Calculated properties

| formula | symmetry | system | method | result |
|---|---|---|---|---|
| Ti5B2C3 | Cmmm | - | r²SCAN | G 174 GPa; Young modulus 417 GPa |
| ZnRh₂Te(0 0 1) | P4/nmm | slab: large | r²SCAN | r²SCAN adsorption energy of H -0.29 eV; ΔE_OOH* (r2SCAN) 4.86 eV; E_ads(H) − E_ads(OOH) (r²SCAN) -5.15 eV |
| In3Ga2Al4As9 | Imm2 | - | r²SCAN | net magnetic moment μ 0.0 μB/atom |
| PtPbI₆ | P-31c | - | r2SCAN+rVV10 | atomic volume 40 Å³/atom |
| M-fergusonite NbLuO₄ | - | neutral niobium vacancy (V_Nb), Nb-rich limit | r²SCAN | energy of formation 13.9 eV |
| PdSr₄ | Cmmm | - | r2SCAN+rVV10 | B_0 16 GPa |
| AlGe₂Se | P-3m1 | - | G0W0 with spin-orbit coupling | computed band gap E_g 1.1 eV |
| RhAc | P6₃/mmc | - | r²SCAN | ΔE_f -0.7 eV atom⁻¹ |